| compound | system | functional | remark | result |
|---|---|---|---|---|
| the gas-phase reaction YCp3(OMe2) → YCp3 + Me2O | - | a collision-limit estimate on CCSD(T)//PBE0-D3(BJ) | not checked against measurements | log10 of an upper bound on the high-pressure rate constant in s⁻¹ at 200 °C 11.7; log10 of an upper bound on the high-pressure rate constant in s⁻¹ at 300 °C 12.8 |
| an N vacancy near the interface of Si3N4 on the polar faces of Al0.25Ga0.75N | 3.9 Å into the Al0.25Ga0.75N from interface 1, the metal face, (0001), of Al0.25Ga0.75N against Si3N4, total charge +2, reaction: H in the N vacancy → the vacancy + H on a nearby anion | HISS + transition-state theory with a kT/h prefactor | one path at one site in one model; not checked against measurements | log10 k$_{f}$ (k$_{f}$ in s⁻¹, ZPE-corrected) at 125 °C -19.2; log10 k$_{f}$ (k$_{f}$ in s⁻¹, ZPE-corrected) at 400 °C -5.8 |
| P on Te's site in free-standing monolayer 2H-MoTe2 | - | HSE06 | such sites, shapes and spins missed their lab check | net spin polarization N_↑ − N_↓ in the -1 charge state 0.0 μ_B; shortest P–Mo bond length, charge state -1 2.43 Å; Bader charge of the P atom in charge state -1 -0.62 e |
| H-terminated Si(001)-(2×1) | gain peak (mostly the Ge-H stretch of GeH bonded to B, Ge and two Si) in the infrared difference spectrum (after less before, reacting groups only, field normal to the surface, 20 cm-1 line width) of the step BH3(g) + H* → BH2* + H2(g) (at a surface Ge atom next to Ge), 2.4 nm² supercell | r2SCAN+rVV10 | not checked against measurements; this method's intensities are noisy on Si and Ge, and weak ones by twofold or more; the product may have lower forms | increase in infrared intensity per cell (equivalent single line of the same height) 14 km/mol |
| bare W(110) | bis(cyclopentadienyl)dimethylhafnium adsorbed on a full inhibitor layer of pyridine (bound by pyridine → C5H4N* + ½ H2; 4.7 per nm²), 1.48 nm² cell | transition-state theory on rev-vdW-DF2//r2SCAN+rVV10 | not checked against measurements; with estimated vibrations | log10 of the first-order rate constant for molecular desorption in s⁻¹ at 150 °C 12.2 |
| AlN(10$\bar{1}$0) surface carrying 2.2 adsorbed chlorine atoms per nm², with no adsorbates beforehand | surface unit cell of 0.93 nm² | r2SCAN+rVV10 | - | initial-state mean Bader charge of the surface aluminum atoms that go on to bond 1 added Cl 2.43 e; final-state mean Bader charge of surface aluminum bonded to 1 added Cl 2.47 e; mean interatomic distance, prior to modification, along the Al–N back bonds that stay intact, for surface Al binding 1 added Cl 1.810 Å; mean Al–N back-bond length after modification, intact back bonds of surface Al bonded to 1 added Cl 1.867 Å |
| ligand substitution [Ni(H$_{2}$O)$_{6}$]²⁺ + C$_{3}$H$_{3}$N$_{2}$⁻ ⇄ [Ni(C$_{3}$H$_{4}$N$_{2}$)(OH)(H$_{2}$O)$_{4}$]⁺ + H$_{2}$O in aqueous medium | ligand, in any protonation state: pyrazole | r2SCAN-D4/SMD//B3LYP-D4 with no outer waters | the same calculation in ωB97M-V/SMD missed its lab check; the method's mean absolute error on like measurements is 8.8 log units | log K for binding at 25 °C 14.5 |
| amorphous indium gallium zinc oxide with an atomic ratio of In:Ga:Zn = 2:2:1 | In atom (bonded to 6 O at 2.13 to 2.51 Å), defect-free quenched configuration #8 | HSE06 on r2SCAN geometries | such values missed their lab check, which had only other elements; a learned potential made the glass | C_Q(¹¹⁵In) -146 MHz |